First-principles data

SevenNet-l3i5 (machine-learned potential) run on CdMnSSe in R3m (remark: not the ground state) finished: G_Hill = 27.48 GPa, E_Hill = 72.39 GPa, elastic stiffness constant C11 = 102.4 GPa, elastic stiffness constant C12 = 46.09 GPa, elastic stiffness constant C13 = 47.17 GPa, elastic stiffness constant C33 = 108.5 GPa
MACE-MPA-0 (machine-learned potential) run on Hf₃SiO₈ in Immm finished: cell volume per atom = 11.5 Å³ per atom